Calculated properties

BeCdSi₂As₄ (space group I4̄), Rh atom occupying a Si lattice site
functional: the study of a defect (r²SCAN, against HSE06's band edges)
formation energy of the defect with the Fermi level at mid-gap, under growth conditions that favour it: 1.98 eV